Ta adatom on Ta2Si(211) (CuAl2-type, Si-terminated), top atoms rearranged into the most stable geometry found in the bulk-terminated surface cell; RPBE + transition-state theory with r²SCAN vibrations (remark: the same calculation in r2SCAN missed its lab check on pure metals' adatoms; a lower path may exist; this form of the face wouldn't be stable in equilibrium); log₁₀(D⊥ / cm² s⁻¹) of the defect at 300 °C, perpendicular to [-111] -19.0; log10 of the mass-transfer surface diffusivity δs·Ds in cm^3/s across [-111] at 100 °C, stoichiometric composition -47.5; log10 of the mass-transfer surface diffusivity δs·Ds in cm^3/s across [-111] at 300 °C, stoichiometric composition -33.6; log10 of the mass-transfer surface diffusivity δs·Ds in cm^3/s across [-111] at 400 °C, stoichiometric composition -29.7
Al6Re in Cmcm, V_Al-V_Re divacancy; RPBE + transition-state theory with r²SCAN vibrations (remark: the same calculation in r2SCAN missed its lab check on diffusion in compounds; a lower path may exist; may depend on the cell's size); log10(D_defect,a / cm² s⁻¹) at 300 °C -30.4
the Ca adatom on Si-terminated R-3m CaSi2(0001), ideal cut, lowest-energy termination; PBEsol + transition-state theory with r²SCAN vibrations (remark: the same calculation in r2SCAN missed its lab check on pure metals' adatoms; this ideal face wouldn't be stable in equilibrium); log10 of the defect diffusion coefficient in cm²/s at 300 °C -5.9; log10 of the surface-layer thickness–diffusivity product for mass transport (δD, cm^3 s^-1), 100 °C, at exact stoichiometry -18.5; log10 of the surface-layer thickness–diffusivity product for mass transport (δD, cm^3 s^-1), 300 °C, at exact stoichiometry -15.9; log10 of the surface-layer thickness–diffusivity product for mass transport (δD, cm^3 s^-1), 400 °C, at exact stoichiometry -15.1
Mo3Al in Pm-3n, Mo-Al divacancy; PBEsol + transition-state theory with r²SCAN vibrations (remark: the same calculation in r2SCAN missed its lab check on diffusion in compounds; a lower path may exist); log10 of the defect diffusion coefficient in cm²/s at 300 °C -16.4